1. V2Se2BrCl (Pm, No. 6): r2SCAN+D3(BJ) largest on-site spin moment 1.971 μ_B
2. lutetium molybdenum oxide Lu3MoO6 (R-3, No. 148), on the lattice of Y3MoO6: HSE06 hybrid DFT largest on-site spin moment 2.530 μ_B
3. ilmenite TiNiO3 (R-3): HSE06 hybrid DFT (remark: not the ground state) largest on-site spin moment 1.740 μ_B; vs lab value: ordered moment 2.25 μB (ilmenite, for Ni)
4. rubidium chromium fluoride Rb2CrF5 (P4/mmm, No. 123), +4.5% biaxial strain in the (001) plane: PBEsol+SOC largest on-site spin moment 2.769 μ_B, magnitude of the largest atomic orbital magnetic moment 0.032 μ_B
5. silver titanium indium oxide Ag2TiInO4 (C2/m, No. 12): HSE06 hybrid DFT (remark: not the ground state) largest on-site spin moment 0.766 μ_B
6. PdNiF6 (R-3), +2.25% shear strain between [0001] and [11-20]: HSE06 hybrid DFT largest on-site spin moment 1.792 μ_B, ΔE vs. the undeformed cell 0.991 meV atom⁻¹, shear stress τ 1.160 GPa
7. strontium molybdenum fluoride SrMoF6 (I4/m, No. 87), -2% uniaxial strain along [110]: HSE06 hybrid DFT largest on-site spin moment 1.735 μ_B
8. calcium manganese fluoride CaMnF6 (R-3, No. 148), -4.5% uniaxial strain along [0001], other dimensions held: r2SCAN meta-GGA largest on-site spin moment 2.564 μ_B, ΔE vs. the undeformed cell 4.954 meV atom⁻¹, uniaxial stress (tension positive) -2.647 GPa
9. RhO2F6 (P-1, No. 2), at 2 GPa: r2SCAN+D3(BJ) largest on-site spin moment 1.288 μ_B
10. FePtF6 (R-3): HSE06 hybrid DFT largest on-site spin moment 4.171 μ_B
11. calcium vanadium oxide CaVO3 (Cmcm, No. 63): DFT (PBEsol) (remark: doubtful: two programs disagree under PBEsol) largest on-site spin moment 0.756 μ_B
12. francium rhodium fluoride Fr2RhF5 (P4/mmm, No. 123), -3% biaxial strain in the (001) plane, other dimensions held: r2SCAN meta-GGA largest on-site spin moment 0.000 μ_B, ΔE vs. the undeformed cell 6.405 meV atom⁻¹, mean in-plane stress (negative in compression) -1.580 GPa
13. RbNiAsF6 (P3, No. 143), on the lattice of RbNiSbF6: HSE06 hybrid DFT largest on-site spin moment 1.766 μ_B
14. manganese zinc telluride MnZnTe2 (P-4m2, No. 115): HSE06 hybrid DFT largest on-site spin moment 4.337 μ_B
15. La2CrMoO8 (C2): AM05 largest on-site spin moment 1.609 μ_B
16. rubidium manganese iodide Rb2MnI4 (I4/mmm, No. 139), -2.25% biaxial strain in the (001) plane, other dimensions held: DFT-LDA largest on-site spin moment 4.609 μ_B